Calculated properties

LaPd2Al3 [P6/mmm] / r2SCAN meta-GGA / resistivity ρ at 300 K: 16 μΩ-cm
monoclinic LiAsSeS [No. 9] / phonons at Γ and the response to a field (r2SCAN) / static dielectric constant used in AMSET: 24.2 / effective polar-mode energy E_po: 29 meV
rhombohedral Li4CoAl3O8 [No. 166] / HSE06 hybrid DFT / calculated direct band gap: 4.88 eV
tetragonal Zr4P4S [No. 87] / r2SCAN meta-GGA / magnetic moment per atom: 0.0 μB per atom